TS for Cl penetration into the Co/Si-terminated CoSi2(110) surface, between the most favorable on-surface site and the most favorable site in the first 2.15 Å below the surface, 1.2 Cl atoms/nm²
functional: rev-vdW-DF2
remark: the saddle leads to a state with a displaced host atom
height h of Cl above the top atoms of the bare surface: -2.29 Å
shortest d(Cl–Co): 2.06 Å
shortest d(Cl–Si): 2.15 Å
Bader charge on Cl: -0.91 e

TS for inward diffusion of Cl into Si-terminated tetragonal MoSi2(112), between the most favorable on-surface site and the most favorable site in the first 2.15 Å below the surface, 1.2 Cl atoms/nm²
functional: rev-vdW-DF2
remark: the saddle leads to a state with a displaced host atom
height h of Cl above the top atoms of the bare surface: -2.03 Å
shortest d(Cl–Mo): 2.31 Å
shortest d(Cl–Si): 2.35 Å
Bader charge on Cl: -0.75 e